{"formula": "a free-standing (100) film of 6 cation layers cut from polar orthorhombic (Pca21) Hf0.5Zr0.5O2", "case": "polar axis c, Hf and Zr in alternate planes, 1×2 cell, bare, doped with 2 Sc for Hf and 1 O vacancy per 51 Å² cell, dopants in the middle layers", "xc": "r2SCAN+rVV10", "remark": "not checked against measurements; the doped film is only metastable; includes a rearrangement of a face", "E_sol(Sc), bixbyite Sc2O3 consumed, monoclinic HfO2 released [eV per Sc]": 0.610}
{"formula": "unsupported w-GaN(10-10) film (P6_3mc, 6 cation layers)", "case": "2×1 cell, bare, doped with 1 Sc for Ga per 33 Å² cell, dopants in the outermost cation layer", "xc": "LDA on r2SCAN+rVV10 geometries", "remark": "not checked against measurements", "solution energy (taking up rock-salt ScN and giving off wurtzite GaN) [eV per Sc]": 0.790, "E_vac offset change vs. undoped film (dopant-side face − far face) [eV]": -1.64}